Simulation summary

compound  space group  system  functional  remark  surface energy per unit area [J m⁻²]
Au-Ag-Sn compound Au6Ag5Sn  C2/m, #12  (010) surface plane, film 13.1 angstroms in thickness  r²SCAN+SOC  doubtful: it includes the strain energy of another functional's geometry  1.01
CaPtSi (calcium platinum silicide)  Pnma, #62  (010) surface plane, film 4.3 angstroms in thickness  HSE  doubtful: it includes the strain energy of another functional's geometry  0.88
(010)-oriented ClF2GeK surface  P21/m, #11  film 5.9 angstroms in thickness  vdW-DF-C09  doubtful: it includes the strain energy of another functional's geometry  0.25
Sc-Ti-Pd compound ScTiPd2  P4/mmm, #123  (110) surface plane, film 4.5 angstroms in thickness  r²SCAN  -  1.38